Simulation summary

orthorhombic ordered Cd0.25Hg0.5Zn0.25O (Cmmm) by MN15-L -> density of states within about 0.2 eV of the Fermi energy 0.134 states/eV per atom